Li4CuNCl2 [Immm] by r2SCAN+rVV10 => formation energy -1.21 eV atom⁻¹
MgAg3 [P6_3/mmc, no. 194], on the lattice of PdAg3 by TASK => DOS near EF (about ±0.2 eV) 0.222 states/eV per atom
Au2SiS3 [Cc, no. 9] by r²SCAN => mean atomic volume 22.2 Å3/atom
Co3Ag2Cu3 [P3m1, no. 156] by r2SCAN+rVV10 => formation energy 0.20 eV atom⁻¹